crystal & symmetry & theory & theoretical band gap [eV] \\
\hline
NaSbBr4 & P2/c, No. 13 & DFT-HSE06 & 3.18 \\